Simulation summary

compound & system & functional & remark & result \\
\hline
•Al≡N3 dangling bond with an added O, near the interface of Si$_{3}$N$_{4}$ on polar-face Al$_{0.25}$Ga$_{0.75}$N & 0.7 Å deep in Al$_{0.25}$Ga$_{0.75}$N, measured from interface 1, its cation face (0001) adjoining Si$_{3}$N$_{4}$ & r²SCAN & one site in one model; the site was built around H, so may be tight; a lower structure may be missing; the passivant also bonds to other atoms; the defect moves or rebonds away from this site; not checked against measurements & O binding energy at fixed charge state q = -1 (free-atom reference, positive = bound) 11.07 eV; energy gain upon attaching an isolated oxygen atom with the electron chemical potential at the VBM of Al$_{0.25}$Ga$_{0.75}$N 5.14 eV; binding energy relative to an isolated O atom with the Fermi level at midgap of Al$_{0.25}$Ga$_{0.75}$N (positive = bound) 8.04 eV; BE w.r.t. free O atom (positive = bound, E$_{F}$ at Al$_{0.25}$Ga$_{0.75}$N CB edge) 10.56 eV \\
Si dangling bond (backed by two N and one O) with added O near the interface of Si2N2O on Si(001) & distance from interface 2 into the amorphous Si$_{2}$N$_{2}$O: 3.4 Å & HSE06 & one site in one model; the site was built around H, so may be tight; a lower structure may be missing; the passivant also bonds to other atoms; not checked against measurements & O binding energy at fixed charge state q = -1 (free-atom reference, positive = bound) 7.77 eV; binding energy relative to an isolated O atom with the Fermi level at the Si valence band maximum (positive = bound) 4.52 eV; BE relative to gas-phase atomic O (E$_{F}$ = (E$_{C}$ + E$_{V}$)/2 of Si, positive = favorable binding) 5.65 eV; binding energy referenced to a single O atom in vacuum (n-type limit with E$_{F}$ at the Si CBM, positive for exothermic binding) 6.78 eV \\